Computed values

We ran rev-vdW-DF2 on the surface reaction CH3C(C)C(C)CH3_ads → CH3C(C)CCH3_ads + C_ads over Ru(0001) and found that its C···C distance in the TS, breaking bond is 2.05 Å, its ν_imag of the transition state (magnitude, slab frozen) is 329 cm^-1, its Bader charge on the adsorbate in the transition state (net) is -1.07 e and its zero-point vibrational energy correction to the forward reaction barrier is -0.07 eV.